DFT results

With r²SCAN, we obtain for neutral V$_\text{O}$ (site 3 of 4) in NaNpCO$_5$ in No. 31 (periodic cell with 32 atoms) a computed gap between filled and empty levels of 0.035 eV. Calculations on the (10-11) surface of Ta2Mo5 in R-3m (3.8 Å film) with EAM (force field) yield a surface energy of 2.7 J/m2. With GAM, we obtain for Ca$_3$Ga$_2$Ge$_2$(100) surface in No. 71 (10.1 Å thick film) (remark: doubtful: it includes the strain energy of another functional's geometry) a surface energy of 0.8 J/m2. Calculations on SrCo$_2$O$_3$ in No. 65 with BEEF-vdW yield a magnetic moment of 0.5 μB/atom. Calculations on a neutral O vacancy in Ba2LuBiO6 in Fm-3m (30-atom cell) with HSE yield a computed widest gap near the Fermi level of 2.451 eV and a computed gap between filled and empty levels of 2.451 eV. Calculations on a nanosheet of beta-TcCl$_3$ (3 ML) with r2SCAN+D3(BJ) yield a density of states within about 0.2 eV of the Fermi level of 0.800 states/eV per atom. With r²SCAN, we obtain for Zn$_\text{Ga}$ (3-fold site) in GaB$_3$N$_2$P$_2$ in No. 8 (1/4 substitution) a density of states within about 0.4 eV of the Fermi level of 0.035 states/eV per atom. With rMS-RPBEl, we obtain for Hf$_4$S(001) surface in No. 13 (5.7 Å thick film) a density of states within about 0.2 eV of the Fermi level of 1.191 states/eV per atom. Calculations on ordered Ga$_{0.875}$Al$_{0.125}$Se$_{0.625}$S$_{0.375}$ in No. 156 with vdW-DF-C09 yield a computed widest gap near the Fermi level of 1.246 eV and a computed gap between filled and empty levels of 1.246 eV. Calculations on Br$_\text{Se}$ in a sheet of ordered W$_{0.5}$Mo$_{0.5}$S$_{1.5}$Se$_{0.5}$ (1/6 substitution) with r²SCAN (remark: doubtful) yield a substitution energy of 1.4 eV. Calculations on neutral V$_\text{W}$ in NbWS$_3$Se in No. 6 (periodic cell with 36 atoms) with TASK yield a density of states within about 0.4 eV of the Fermi level of 0.443 states/eV per atom. With MEAM (force field), we obtain for FePt$_5$ in No. 123 a volume of 14 Å³/atom. Calculations on Mg$_6$AuGa(100) surface in No. 139 (4.9 Å thick film) with r²SCAN (remark: doubtful) yield a density of states within about 0.2 eV of the Fermi level of 0.345 states/eV per atom. Calculations on CoAl$_2$Si$_2$(010) surface in No. 12 (3.7 Å thick film) with vdW-DF3-opt1 yield a work function of 4.7 eV. Calculations on TiTaMoRh(110) surface in No. 216 (11.1 Å thick film) with r²SCAN yield a density of states within about 0.2 eV of the Fermi level of 0.628 states/eV per atom. With HSE, we obtain for TiCo$_6$Si$_6$(10$\bar{1}$1) surface in No. 191 (3.6 Å thick film) a magnetic moment of 0.8 μB/atom.